First-principles data

- La<sub>2</sub>Ni<sub>2</sub>Sn [P4/mbm, no. 127]: r2SCAN density of states N(E) averaged over approximately E<sub>F</sub> ± 0.4 eV 0.695 states/eV per atom
- TaW<sub>3</sub>Mo<sub>8</sub> (001) surface [Immm, no. 71], film thickness 9.4 Å: HSE06 calculated bandgap 0.00 eV
- WFe<sub>5</sub>Al<sub>4</sub> (101) surface [P4/mmm, no. 123], film thickness 8.5 Å: PBEsol γ<sub>surf</sub> 2.80 J m-2
- YNiCuSi<sub>2</sub> [I-4m2, no. 119], point defect Cu<sub>i</sub><sup>0</sup>, 25-atom supercell, referenced to the pure elements: LDA (remark: doubtful: it includes the strain energy of another functional's geometry) energy of formation 2.33 eV